{"formula": "orthorhombic BeMg", "sg": "Pmma", "xc": "DFT-PBE", "remark": "doubtful: the cell and its end members may not have kept one structure", "energy of mixing from Be and Mg in the P63/mmc structure [meV/atom]": 339.2}